Computed values

1. orthorhombic intermetallic Zr₂AuZn (Fmmm, orthorhombic): SOGGA density of states within about 0.4 eV of the Fermi energy 0.910 states/eV per atom